Simulation summary

Q: What does r2SCAN+rVV10 give for octafluorocyclobutane adsorbed on fluorinated anatase TiO2(101), with 5.2 terminal F and 5.2 bridging F per nm² (coverage 0.86 per nm², intact)?
A: The slab deformation energy is 0.02 eV, the deformation energy of the adsorbate is 0.00 eV, the E_int between the deformed adsorbate and surface is -0.41 eV and the nonlocal dispersion contribution to the adsorption energy is -0.30 eV.

Q: What does rev-vdW-DF2 give for cleavage of hydrogen from surface-bound CH3C(C)CH2, with CH3C(C)CH and H both staying adsorbed, on Mo5Si3(110) terminated by silicon (remark: this method missed its lab check)?
A: The intrinsic activation energy of the surface step, from the adsorbed reactant is 1.33 eV.

Task: estimate the RPBE on r2SCAN geometries result for Pt migration by the interstitial mechanism in TaN (P-6m2) (remark: not checked against measurements).
Answer: true interstitial energy above the ground-state configuration on a host lattice site 1.33 eV

Task: estimate the r2SCAN-D4//ωB97X-D3(BJ) result for the post-reactive complex in the gas-phase reaction of WOF3I with HI to give WOF2I2 and HF (singlet) (remark: not checked against measurements).
Answer: H_rel (298 K, separated reactants as zero) 0.2 kJ mol⁻¹

Task: estimate the optB88-vdW//rev-vdW-DF2 result for the reaction HCOOH* → HCO* + OH* on Ru(0001) precovered with 1.3 hfac per nm² (1.59 nm² cell, hfac: hexafluoroacetylacetonate) (remark: the same calculation in rev-vdW-DF2 missed its lab check on clean surfaces' barriers; any barrier to entering the layer is left out).
Answer: ETS relative to the gas-phase reactant -0.77 eV

Task: estimate the ωB97X-D3(BJ) result for the transition state of the gas-phase protolysis Pt(CH3)(NH2)(cod) + NH3 → Pt(NH2)2(cod) + CH4 (singlet path; cod: 1,5-cyclooctadiene).
Answer: imaginary frequency magnitude 1669 cm^-1 and Hirshfeld group charge Q of the atoms originating from the first reactant 0.05 e

Q: What does PBEsol on r2SCAN geometries give for the recoil ejection of Mo from the surface of F-modified Mo(100) (10.1 F nm⁻² added to the bare surface) (kick along the outward normal to the Mo atom, which has 9 Mo-Mo and 2 Mo-F bonds to the surface and lies 1.43 Å below the highest atom, 0.79 nm² cell at 0 K) (remark: the same calculation in r2SCAN missed its lab check on differences between elements' cohesive energies)?
A: The energy cost of removing a neutral molybdenum atom with all atomic positions fixed is 9.64 eV.

Q: What does r2SCAN give for the Mn-Mn pair (Mn on Al's site) in RuAl (Pm-3m) (CsCl type structure, 108-site supercell, 3.02 Å apart, on lattice sites 2.98 Å apart, sharing 4 host neighbours, parallel moments)?
A: The change in total relaxation volume on association of the two defects is 0.1 Å³, the maximum host-atom displacement is 0.02 Å, the Mn Bader charge is 0.71 e, the closest Mn-Ru contact is 2.56 Å and the off-center displacement of Mn is 0.02 Å.

Q: What does HSE06 on r2SCAN geometries give for a Ga atom (bonded to 5 O; 3.65 Å from the defect) at an O vacancy with one H 2.5 Å away (charge -1; as H on metal; the missing O was bonded to 2 In and 2 Zn; the metals nearest to the vacant site are In at 1.7 Å, Zn at 1.8 Å, In at 2.1 Å, Zn at 2.3 Å and Ga at 3.4 Å) in low-density amorphous InGaZnO4 (5.24 g/cm³) (remark: such values missed their lab check; a learned potential made the glass; it may ionize in a larger cell; metals trap two of the electrons, and in HSE06 such forms are almost never as stable as charge +1)?
A: The ⁷¹Ga quadrupole coupling C_Q (eQV_zz/h) is 21.0 MHz.

Q: What does PBEsol ΔSCF on r2SCAN+rVV10 geometries give for an O atom (bonded to C and Si, and to Cu of the surface; one of 2 alike) of intact adsorbed SiMe2(OMe)2 on bare Cu(111) (coverage 1.14 per nm²) (remark: not checked against measurements; the hole is probably overscreened in this small cell)?
A: The core-level O 1s binding-energy shift (relative to O bonded to C and Si in gaseous SiMe2(OMe)2, after adding the adsorbate-free surface's work function) is -0.07 eV.

Task: estimate the PBEsol on r2SCAN geometries result for Bi_N in Nb2N (P-31m) (the lowest of the inequivalent sites) (remark: not checked against measurements).
Answer: solution energy of Bi relative to bulk Bi and N2 10.83 eV

Task: estimate the r2SCAN result for an O atom (bonded to 1 In and 2 Ga; 2.92 Å from the defect) at interstitial H (charge -1; as H on metal; nearest metals Ga at 1.7 Å, In at 2.1 Å, In at 2.1 Å, In at 2.9 Å and Ga at 3.2 Å) in a-InGaZnO (In:Ga:Zn = 3:2:1) (remark: not checked against measurements; a learned potential made the glass; usually not the lowest form at this charge; without the cell's charged background, about 0.2 eV higher per unit of positive charge; with the core hole its sign may differ).
Answer: initial-state O 1s core-level shift (CLS) from the mean O binding energy in the defect-free film 0.32 eV and change in the atom's initial-state O 1s binding energy on introducing the defect -0.07 eV